Computed values

[r²SCAN+rVV10] Hf3Zr9O4 in R32: bulk modulus K = 148 GPa
[DFT-r2SCAN] Cu2In2Se3S in C2: ρ = 5.49 g cm⁻³, energy relative to the most stable decomposition products = 2 meV/atom, E_coh per atom = 3.47 eV atom⁻¹
[DFT-r2SCAN] ScOsP in Ima2: formation energy per atom = -1.09 eV atom⁻¹
[DFT-r2SCAN] Ca3TaO6 (21-34) surface in R-3 (remark: perhaps lowered by a distortion): specific surface energy = 0.65 J/m²
[r²SCAN+rVV10] delta-Sb2Te (01-11) surface: electron work function = 4.28 eV
[DFT-HSE06] LaBiO3 in R3c: theoretical Eg (direct) = 4.62 eV, bandgap calculated with spin–orbit coupling (SOC) = 4.14 eV, ρ = 7.37 g cm⁻³, energy relative to the most stable decomposition products = 89 meV/atom
[r²SCAN+rVV10] Mg3In in R-3m, (10-14) surface: specific surface energy = 0.80 J/m²
[DFT-r2SCAN] W32C15O in C2, spin-restricted: formation energy per atom = -0.01 eV atom⁻¹
[RPBE] HfCo2Si2 in I4/mmm, (001) surface: ΔE_ads(OH) at the RPBE level = -1.45 eV, adsorption energy of atomic chlorine at the GGA-RPBE level = -2.00 eV, relative adsorption energy Ead(Cl) − Ead(OH) at the RPBE level = -0.549 eV
[DFT-HSE06] HgIn2Se2 in R-3m: theoretical E_gap = 1.04 eV
[r²SCAN+U (on a learned potential's structures, which DFT didn't relax again where its forces were small, with any size correction from that potential's own relaxations)] wolframite-type MnMoO4 in P2/c: migration energy Em of H_i along the easiest route = 0.809 eV
[DFT-r2SCAN] Mn2FeCo (110) surface in F-43m: H2 adsorption energy ΔE_ads in the molecular state from r2SCAN = -0.26 eV